Calculated properties

beta-trisilicon tetranitride, C–Mg defect pair (C_Si–Mg_Si), q = 0, point group C1 / PBEsol at r2SCAN's lattice (remark: further local modes may be missing) / bond length C-N (the shortest at the defect) 1.319 Å